Simulation summary

- bare Cu(111), reaction C4H4N* + H2 → pyrrole + H* at a full inhibitor layer of pyrrole (bound by pyrrole → C4H4N* + ½ H2; 4.0 per nm²), 1.48 nm² cell: r2SCAN+rVV10 (remark: this method missed its lab check on layers' densities and losses) ΔE‡ (from the adsorbed state) 0.79 eV, transition-state energy referenced to the reactants at infinite separation 0.73 eV, reaction energy with the products still adsorbed, referenced to the separated reactants -0.71 eV, ΔE_r for non-interacting reactants going to non-interacting products 0.36 eV, reaction energy from the separated reactants to the separated products, with the surface annealed 0.12 eV, by-product desorption energy 1.07 eV
- In-Ga-Zn oxide (amorphous, 2:1:1 metal atomic ratio), In atom (bonded to 5 O and 1 H; to 6 O without the defect; 2.03 Å from the defect) at an O vacancy holding one H (charge -1; as H on metal; the missing O was bonded to 1 In and 2 Ga; nearest metals Ga at 1.8 Å, In at 2.1 Å, Ga at 2.7 Å, In at 3.2 Å and Zn at 3.3 Å): DFT (r2SCAN) (remark: such values missed their lab check, which had only other elements; a learned potential made the glass; it may ionize in a larger cell; metals trap two of the electrons, and in HSE06 such forms are almost never as stable as charge +1; includes a lasting rearrangement of the glass) ¹¹⁵In NQCC (C_Q) -281 MHz, electric-field-gradient (EFG) asymmetry η 0.16
- Si dangling bond (two Si and one O back bonds) near the interface of HfO2 on Si(001) with a SiO2 interlayer, 0.6 Å into the Si from interface 1, the upper (001) face of Si against SiO2, total charge 0, reaction: Si-H → H in one of that atom's back bonds: r2SCAN + harmonic transition-state theory (remark: one path at one site in one model; only H's modes are counted, with one too many at the saddle; no tunnelling; the same calculation in HSE06 missed its lab check) forward H/D kinetic isotope effect at 125 °C 1.3, forward H/D kinetic isotope effect at 400 °C 1.1
- gaseous AlMe2(SMe), name: (methanethiolato)dimethylaluminium: ωB97M-V//ωB97X-D3(BJ) S 3p character of the vertically ionized orbital 85 %, Al 3p character of the vertically ionized orbital 6 %, H 1s character of the vertically ionized orbital 6 %, RMS radius of the orbital vacated by vertical ionization 1.5 angstrom
- monoclinic Ga2O3, Mg atom occupying a Ga lattice site, on the Ga site with 6 O neighbours at a mean 2.00 Å, net spin 1 μB at charge 0 and 0 μB at charge -1: DD-r2SCAN (remark: the carrier changes its orbital on the way; the host also self-traps holes; this level is far from its measurements; from an extrapolated curve; such barriers missed their lab check, and real ones can be far lower) classical hole-capture energy barrier from the crossing of the configuration-coordinate curves, initial charge -1 0.02 eV
- Al at the coincidence interface of Ir(111) with Si-terminated 3C-SiC(111), substituting on the most compressed Ir site, one solute atom per 0.77 nm², matched at 4:3 surface cells, rotated by 30°, SiC strained by 1.9% and 1.9%: DFT (r2SCAN) (remark: not checked against measurements; an idealized interface, with no sites tried inside the SiC) energy change on moving the solute from a substitutional site in bulk Ir to the segregation site -0.01 eV
- tantalum substituting for titanium at the 180-degree domain wall on (100) in tetragonal PbTiO3, with a and b clamped to SrTiO3, charge +1, defect at (0.5, 0.5, 0.5) of the non-polar parent's cell, one defect per 65 Å² of wall, wall moving held flat: r2SCAN+rVV10 (remark: not checked against measurements; uncorrected for its images' field, which can attract the wall) energy barrier for the domain wall to step through the defect in the easier direction 0.272 eV, E_b (wall step through the defect, harder direction) 0.274 eV, maximum cumulative energy rise as the domain wall passes the defect, easier direction 0.361 eV, largest overall uphill energy for the domain wall to get past the defect, harder of the two directions 0.361 eV
- hafnium zirconium oxide (HfZrO4) (No. 7), La atom occupying a Hf lattice site, polar orthorhombic phase, Hf and Zr in alternate (001) planes, charge 0, spin 1/2, about C1 symmetry, nucleus: Zr with 7 O at 2.05 to 2.23 Å, 3.18 Å from the atom with the most spin: r2SCAN on HSE06 geometries (remark: a lower, rearranged state exists; the defect's images may have set the spin's place; the isotropic part lacks core polarization; in a test radical the isotropic part was over 25% off the all-electron value) anisotropic component (A∥ − A_iso)/2 of the ⁹¹Zr hyperfine tensor -0.36 MHz